Calculated properties

Task: estimate the PET-MAD-S 1.6 (machine-learned potential) result for Ti4VPd3 in P4/mmm.
Answer: second-order elastic constant C44 66.07 GPa, polycrystalline Poisson's ratio ν (Hill average) 0.392, longitudinal sound velocity vl (polycrystalline) 4.960 km s⁻¹, S-wave velocity of the polycrystalline material 2.088 km s⁻¹ and ΘD (elastic) 282.8 K